At the DD-PBE0 level, B2AsP (space group #115) (2 + 2 superlattice) shows a calculated E_gap of 1.49 eV.
At the HSE06 hybrid DFT level, gold rhodium sulfide (AuRhS2) (space group #13) shows a calculated E_gap of 1.02 eV.
According to DFT (PBEsol), the Zr-Mn-Co-Sn compound ZrMnCoSn (space group #216) (remark: doubtful: the cells may be in different spin or electronic states, so their differences needn't come from the stated change) has a calculated E_gap of 0.00 eV.
According to r2SCAN meta-GGA, hafnium zirconium titanium nitride (Hf2ZrTiN2) (space group #10) (2 + 2 superlattice) has a calculated E_gap of 0.00 eV.